First-principles data

Formula & Functional & Remark & Result \\
\hline
a single Mo adatom on Cu(111) with Sn in a quarter of its top layer & r2SCAN+rVV10 & not checked against measurements; functionals disagree on its spin; the added element's arrangement is assumed & hopping diffusion barrier E_hop along the lowest-barrier direction 0.318 eV \\
a single Ru adatom on Ta(110) with Mo in a quarter of its top layer & DFT (PBEsol) & not checked against measurements; the added element's arrangement is assumed & hopping diffusion barrier E_hop along the lowest-barrier direction 0.854 eV \\
single H atom adsorbed on W(110) & RPBE & the same calculation in r2SCAN+rVV10 missed its lab check on barriers & hopping diffusion barrier E_hop along the lowest-barrier direction 0.064 eV; ΔE_hop, second easiest direction 0.234 eV \\
isolated Cu adatom on Mo(110) under 1.5% biaxial compressive strain & RPBE & not checked against measurements & hopping diffusion barrier E_hop along the lowest-barrier direction 0.202 eV \\
a single Cu adatom on Co(0001) & RPBE & the same calculation in r2SCAN+rVV10 missed its lab check on barriers & hopping diffusion barrier E_hop along the lowest-barrier direction 0.060 eV \\
lone Cu adatom on a single pseudomorphic Cu layer supported on Ru(0001) & r2SCAN+rVV10 & not checked against measurements; the added element's arrangement is assumed & hopping diffusion barrier E_hop along the lowest-barrier direction 0.085 eV \\
a single Rh adatom on bare TiN(111), ending in Ti & RPBE & the same calculation in r2SCAN+rVV10 missed its lab check on barriers; the program warned about an electronic state; the slab's magnetism may be an artefact & hopping diffusion barrier E_hop along the lowest-barrier direction 0.200 eV \\